r2SCAN with a full core hole run on amorphous In-Ga-Zn-O (In:Ga:Zn = 1:4:1), random O atom, without defects (remark: such values missed their lab check; a learned potential made the glass) finished: O K-edge absorption centroid (528–548 eV, 1 eV broadening, calibrated to the measured ZnO peak, maximum over 64 sites) = 539.39 eV, dispersion (1 s.d.) of oxygen K-edge X-ray absorption centroids across 64 sites = 0.23 eV, spectral centroid Ec of the O K-edge absorption over 528–548 eV at 1 eV broadening, calibrated using the measured ZnO peak and averaged over the 12 sites with 2 Ga + 1 Zn coordination = 538.72 eV, O K-edge XAS centroid (528–548 eV, 1 eV broadening, calibrated to the measured ZnO peak, averaged over the 14 O sites bonded to 3 Ga) = 538.88 eV, spectral centroid Ec of the O K-edge absorption over 528–548 eV at 1 eV broadening, calibrated using the measured ZnO peak and averaged over the 3 sites with 3 Ga + 1 Zn coordination = 538.74 eV, spectral centroid Ec of the O K-edge absorption over 528–548 eV at 1 eV broadening, calibrated using the measured ZnO peak and averaged over the 15 sites with 1 In + 2 Ga coordination = 538.66 eV
binary-encounter-Bethe (BEB) theory on G0W0 levels//ωB97X-D3(BJ) run on gaseous thd, name: the neutral radical of the 2,2,6,6-tetramethyl-3,5-heptanedionato ligand (remark: not checked against measurements) finished: kiz (Maxwellian, Te = 2 eV) = 4.8e-16 m³/s, kiz (Maxwellian, Te = 3 eV) = 4.6e-15 m³/s, kiz (Maxwellian, Te = 5 eV) = 3.5e-14 m³/s, kiz (Maxwellian, Te = 10 eV) = 2e-13 m³/s
LAK on r2SCAN geometries run on amorphous In-Ga-Zn-O (In:Ga:Zn = 3:2:1), O atom (bonded to 2 In and 1 Ga; 3.01 Å from the defect) at an O vacancy with one H 3.5 Å away (charge -1; as H on metal; the missing O was bonded to 1 Ga and 3 Zn; the metals nearest to the vacant site are Zn at 1.5 Å, Ga at 1.7 Å, Zn at 2.0 Å, In at 3.3 Å and Ga at 3.5 Å) (remark: such values missed their lab check; a learned potential made the glass; metals trap two of the electrons, and in HSE06 such forms are almost never as stable as charge +1) finished: C_Q(¹⁷O) = 4.73 MHz
PBEsol on HSE06 geometries run on cubic yttrium oxide [Ia3̄], Ca–Ca complex (Ca_Y–Ca_Y), charge -1, spin 1/2, on the Y site with 6 O at a mean 2.28 Å and the Y site with 6 O at a mean 2.28 Å, about C1 symmetry, nucleus: O with 3 Y at 2.25 to 2.28 Å and 1 Ca at 2.31 Å, 2.93 Å from the atom with the most spin (remark: this charge is never the stable one) finished: isotropic part of the ¹⁷O hyperfine tensor = -5.13 MHz, ¹⁷O anisotropic hfi parameter (A∥ − a)/2 = -14.0 MHz, quadrupolar coupling constant χ of oxygen-17 = -1.32 MHz, Voronoi spin population of the atom = 0.093 electrons
HSE06 ΔSCF on r2SCAN geometries run on amorphous In-Zn oxide (In:Zn = 1:3), O atom (neighbours Zn at 1.97 Å (which has 4 O), Zn at 2.01 Å (4 O), In at 2.10 Å (5 O), In at 2.34 Å (6 O)), defect-free, quenched sample 5 (remark: not checked against measurements; a learned potential made the glass) finished: O 1s binding energy relative to the average for oxygen in the defect-free film = -0.09 eV
PBEsol ΔSCF on r2SCAN+rVV10 geometries run on bare NiSi (010) substrate (Pnma axes, b < a, c), surface Ni atom (bonded to 4 Si, and to I and Hf of the adsorbate; 0.2 Å above the adsorbate-free surface's top heavy atom) beside reacted HfI4 (split into HfI2 (on Ni and Si), I (on Ni) and I (on Si)), surface coverage 0.89 nm⁻² (remark: its lab check passed, but had no case like this; the thin slab distorts; the surface is metastable, as it has a lower form; other products may be lower) finished: Ni 2p3/2 binding energy shift relative to the substrate peak = -0.68 eV
r2SCAN run on HfSiO4 [I41/amd], Si on Hf's site next to a vacancy of Hf, in its lowest form at each charge (remark: not checked against measurements) finished: lowest principal value of the elastic dipole tensor for q = -2, EF = E_VBM (positive = expansive) = 2.0 eV, intermediate principal double-force moment of the defect (elastic dipole, positive = expansive), charge -2, Fermi level at the top of the valence band = 11.6 eV, maximum principal elastic dipole, charge -2, EF − E_VBM = 0 (positive for expansion) = 24.9 eV
r2SCAN run on a-In-Zn-O (cation ratio In:Zn = 1:2), Zn atom (neighbours O at 1.89, 1.90, 2.07 and 2.12 Å; nearest metal Zn at 2.89 Å; 2.42 Å from the defect) at interstitial H (charge +1; as a hydroxyl; nearest metals Zn at 2.4 Å, Zn at 2.5 Å, In at 2.7 Å, In at 2.7 Å and Zn at 3.0 Å) (remark: such values missed their lab check; a learned potential made the glass) finished: nuclear quadrupole coupling constant C_Q of ⁶⁷Zn = -30.0 MHz, asymmetry parameter of the nuclear quadrupole interaction = 0.38
PBEsol on HSE06 geometries run on monoclinic HfO2 [P21/c], Nb on Hf's site next to interstitial F, charge +1, spin 1/2, about C1 symmetry, nucleus: Nb with 7 O at 1.90 to 2.28 Å, part of the defect, 3.88 Å from the atom with the most spin finished: Voronoi spin population of the atom = 0.000 electrons
r2SCAN+rVV10 on rescaled r2SCAN geometries run on TiC (titanium carbide) [Fm3̄m], interstitial O (Oᵢ), ground-state site, kick-out geometry with O on the C site, O neighbors: 6 Ti and 1 C, matrix C shifted off-lattice, O source gas: O₂ (remark: not checked against measurements) finished: solution energy E_sol excluding zero-point energy = -1.22 eV, solution energy including r2SCAN zero-point energy = -1.19 eV
PBE0-D3(BJ) on r2SCAN+rVV10 geometries run on organosilicate glass (SiCOH) with CH2 as a quarter of its bridges (modelled as Si32C16O48H32), reaction Si-O + CH3OH → Si-OCH3 + H-O of one molecule with one Si-O bond, at one 1.64 Å bond picked for a low transition state, with the attacked Si bonded to 3 O and 1 C, and the leaving O to 2 Si at an angle of 131° to the bond (remark: the same calculation in r2SCAN+rVV10 missed its lab check on reaction energies; the glass is a bond-switching model) finished: product-state energy with the free molecule plus empty glass as the zero of energy (negative = more stable) = 0.34 eV
r2SCAN on HSE06 geometries run on rutile tin dioxide, Cr-on-Sn substitution (Cr_Sn), charge +1, spin 1/2, about D2h symmetry, nucleus: Sn with 6 O at 2.05 to 2.15 Å, 3.69 Å from the atom with the most spin, mean of 4 alike (remark: the ground state is unsure; the isotropic part lacks core polarization) finished: isotropic ¹¹⁹Sn hyperfine coupling constant A_iso = -55.0 MHz, anisotropic ¹¹⁹Sn hyperfine coupling constant b (A∥ = a + 2b) = -1.63 MHz